{"formula": "Sc2TiO5", "sg": "Pnma", "xc": "r2SCAN shifted to the HSE06 gap", "refractive index in the long-wavelength limit": 2.13, "high-frequency dielectric constant ε∞": 4.52, "refractive index at 589 nm": 2.18, "optical birefringence (λ → ∞)": 0.108, "birefringence at 589 nm": 0.119, "V-number": 30}
{"formula": "CoSbAs", "sg": "P2₁/c", "xc": "DFT-r2SCAN", "n(Co 3d) per atom summed over filled states": 8.0, "centroid of the occupied Co 3d PDOS (E_VBM = 0) [eV]": -1.96, "n(Sb 5s) per atom summed over filled states": 1.7, "centroid of the occupied Sb 5s PDOS (E_VBM = 0) [eV]": -9.33, "n(Sb 5p) per atom summed over filled states": 3.2, "centroid of the occupied Sb 5p PDOS (E_VBM = 0) [eV]": -3.44}
{"formula": "CuDy₂RbS₄", "sg": "Cmcm", "xc": "DFT-r2SCAN", "hole mass along the a-axis [m₀]": 0.49, "c-axis hole effective mass [m₀]": 1.6, "effective mass of holes in the b direction [m₀]": 5.1}
{"formula": "C₆H₁₃Cl₂NO₂PtS", "sg": "P1̄", "xc": "r2SCAN+rVV10", "mean Bader effective charge QB of Cl [e]": -0.53}